Cd3ZnS3Se (space group R3m), +0.8% biaxial strain in the (10-10) plane by PBEsol+D3 → strain energy 0.783 meV per atom, average in-plane stress (tensile positive) 0.709 GPa
NaGaTe2 (space group P4/mmm) by MACE-MPA-0 (machine-learned potential) → V/N 28 A^3/atom